DFT results

With r²SCAN+rVV10//rev-vdW-DF2, we obtain for the reaction Ir(EtCp)(CO)2* + O* → Ir(cyclo[C(CHCH3)CHCHCHCH])(CO)2* + OH* on Ir(111) (remark: the same calculation in rev-vdW-DF2 missed its lab check) an activation barrier from the separately adsorbed reactants of 1.17 eV.
Calculations on gaseous Ti(OiPr)4⁻ (doublet, anion of: tetraisopropoxotitanium (TTIP)) with ωB97X-D3(BJ) yield a Hirshfeld charge on the Ti atom of 0.49 e, a least positive Hirshfeld charge on one isopropoxo ligand of -0.40 e, a most positive Hirshfeld charge on one isopropoxo ligand of -0.36 e, a Hirshfeld spin population on the Ti atom of 0.89, a lowest Hirshfeld spin population on one isopropoxo ligand of 0.02 and a highest Hirshfeld spin population on one isopropoxo ligand of 0.04.
Calculations on polar orthorhombic (Pca21) HfO2 with Yb on 18.8% of the cation sites and compensating vacancies on 4.69% of the O sites (stress-free, one quasi-random Hf26Yb6O61 cell) with HSE (remark: not checked against measurements; the polar phase is strongly distorted; a more distorted form of the stress-free polar phase is lower; 4f levels left out) yield a theoretical band gap (counting any defect levels) of 5.64 eV.
Calculations on a Fe-on-Hf substitution (Fe<sub>Hf</sub>) in monoclinic HfO<sub>2</sub> [P2<sub>1</sub>/c, No. 14] (charge -1, spin 5/2, about C1 symmetry, nucleus: O with 3 Hf at 2.13 to 2.24 Å and 1 Fe at 2.17 Å, 2.17 Å from the atom with the most spin) with r²SCAN on HSE06 geometries yield a quadrupole coupling eQVzz/h of ¹⁷O of -1.12 MHz and a net spin on the atom (in its Voronoi cell) of 0.082 electrons.
Calculations on A15 V3Sb [Pm-3n] (r2SCAN structure) with r²SCAN + SOC yield a mean Fermi velocity of 2.24 ×10⁵ m/s.
Calculations on an O atom (bonded to 2 In and 1 Ga at 1.82 to 2.09 Å) in amorphous InGaZnO4 of low density (5.24 g/cm³) (defect-free, quenched sample 8) with r²SCAN with semicore states (remark: such values missed their lab check; a learned potential made the glass) yield a quadrupole coupling C_Q of ¹⁷O of 5.75 MHz.
Calculations on one Xe atom in amorphous C<sub>96</sub>H<sub>54</sub> (a-C:H, [H] = 36 at.%) (most stable location in one simulation box, center-to-nearest-atom distance in undisturbed glass: 2.79 Å, shortest contact: Xe···H 2.85 Å) with r²SCAN+rVV10 (remark: not checked against measurements; the glass is a bond-switching model) yield a solution energy (from the free gas, negative if bound) of -0.36 eV and a zero-point correction to the solution energy of 0.01 eV.
With r²SCAN, we obtain for H segregant at the N-terminated Rh(111)/TiN(111) coincidence interface (one solute per 1.00 nm² of interface, lattice-matched at 16:13 surface cells with a 13.9° twist, mismatch strain of -0.4% and -0.4% taken up by TiN) (remark: not checked against measurements; an idealized interface, with no sites tried inside the TiN; the host has moments that may be an artifact) a free-surface segregation energy from an interstitial site in bulk Rh (negative if bound) (solute on the Rh fracture surface) of -0.87 eV.
Calculations on hydrolytic Si–N scission mediated by aqueous NH<sub>3</sub> in a Si(NH<sub>2</sub>)<sub>2</sub>(OH)-NHSiH<sub>3</sub> cluster representing silicon nitride (3 extra explicit H2O, [etchant] = 1 M, associative pathway) with LC-ωPBE-D3(BJ)/SMD//B3LYP-D4 (remark: this method missed its lab check; ωB97M-V's Si-N barriers are far below those from measured etch rates) yield a Gibbs energy barrier at 25 °C (largest rise from the reactants or any minimum reached first) of 52.8 kJ/mol and a log10 of the Eyring rate per bond in s⁻¹ (25 °C, 1 mol/L of etchant) of 3.5.
Calculations on an ordered monolayer of the carboxylic acid C12H24O2 (R-COOH → RCOO* + ½ H2, R = undecyl) on clean Co(0001) (3.81 molecules per square nanometre, with 1 in the computational cell) with rev-vdW-DF2 yield a number of gauche bonds in the tails of 0 per cell, a mean number of bonds to the surface of 2 per molecule and a mean bond length from the molecule's O to the surface's Co of 1.97 Å.
With r²SCAN, we obtain for the C–O complex (C<sub>Si</sub>–O<sub>i</sub>) in 4H-SiC (most stable geometry for each charge state) (remark: not checked against measurements) a relaxation volume (charge 0) of -0.5 Å³, a slope of the formation energy with tensile biaxial strain in the (001) plane (charge 0) of 207 meV/%, a slope of the formation energy with tensile strain under uniaxial stress along [100] (charge 0, minimum over orientations) of 58 meV/% and a slope of the formation energy with tensile strain under uniaxial stress along [100] (charge 0, maximum over orientations) of 119 meV/%.
With HSE, we obtain for B-substituted wurtzite Al<sub>0.67</sub>Sc<sub>0.33</sub>N (12.5% cation-site substitution) (no applied stress, one SQS realization with cell contents Al<sub>26</sub>Sc<sub>16</sub>B<sub>6</sub>N<sub>48</sub>, uniformly poled (one domain)) (remark: not checked against measurements) an elastic constant C11 of 296 GPa, an elastic constant C12 of 149 GPa, an elastic constant C13 of 124 GPa, an elastic constant C33 of 180 GPa and an elastic constant C44 of 99 GPa.